| Compound | Space group | experiment | Theory | G_Hill [GPa] | VRH-averaged elastic modulus E [GPa] | Elastic constant C11 [GPa] | Elastic constant C12 [GPa] | Elastic constant C13 [GPa] | Elastic constant C33 [GPa] |
|---|---|---|---|---|---|---|---|---|---|
| wurtzite indium monoantimonide | P6_3mc, No. 186 | InSb (zincblende, F-43m): shear modulus = 24.2 GPa (isotropic polycrystal average), Young's modulus = 61.9 GPa (isotropic polycrystal average) | r²SCAN | 21.83 | 56.03 | 75.43 | 31.29 | 21.78 | 87.03 |